Simulation summary

polar o-phase (Pca21) HfO2 (010) film with 7 layers of metal ions and vacuum on both sides, polar axis [001], no adsorbates by r2SCAN+rVV10 (remark: not checked against measurements) => surface energy γ (mean of both faces) 2.40 J/m2, energy above the bulk monoclinic (P21/c) polymorph 608.4 meV per cation, bulk energy of the parent phase with respect to monoclinic P21/c bulk 44.8 meV per cation, vacuum-level difference ΔE_vac between the two sides (absolute value) 0.21 eV
polar o-phase (Pca21) Hf0.5Zr0.5O2 (111) film with 2 layers of metal ions and vacuum on both sides, polarized along c, alternating planes of hafnium and zirconium, F⁻ attached to the positive face and fluorine substituted for oxygen on the negative face, 1 of each per 45 Å² by one-shot HSE06 on r2SCAN+rVV10 orbitals and geometries (remark: not checked against measurements) => surface energy γ (mean of both faces, relative to the crystal and free HF and H2O at 0 K) 0.73 J/m2, energy measured from bulk monoclinic (P21/c) and reservoirs of free HF and H2O at 0 K 582.1 meV per cation, bulk energy of the parent phase with respect to monoclinic P21/c bulk 66.1 meV per cation, total-energy change from the pristine slab per charge pair introduced at the surfaces, with HF as reactant and H2O as product (negative = exothermic) -2.606 eV, ionization potential change ΔI compared with the bare slab (bulk valence band top to vacuum level, both faces averaged) 0.29 eV
antipolar o-ZrO2 (100) film (Pbca, freestanding, 6 cation layers thick), indices based on a 10.1 × 5.3 × 5.1 Å unit cell, +1.5% in-plane biaxial strain, no adsorbates by LDA on r2SCAN+rVV10 geometries (remark: not checked against measurements) => surface energy γ (mean of both faces, relative to the equally strained crystal) 1.84 J/m2, ΔE vs. unstrained bulk m-phase (P21/c) 598.0 meV per cation, ΔE_bulk of the parent crystal at the same strain vs. the strain-free m-phase (P21/c) 68.9 meV per cation, vacuum-level difference ΔE_vac between the two sides (absolute value) 0.00 eV